Calculations on antipolar orthorhombic (Pbca) Hf0.5Zr0.5O2 with Gd on 12.5% of the cation sites and compensating vacancies on 3.12% of the O sites (clamped to the polar phase's (111) plane at +2% biaxial strain, in its own lowest orientation, one quasi-random Hf14Zr14Gd4O62 cell) with r2SCAN+rVV10 yield a mean net Bader charge of Gd of 2.21 e, a mean net Bader charge of Hf of 2.73 e, a mean net Bader charge of Zr of 2.68 e and a mean net Bader charge of O of -1.36 e.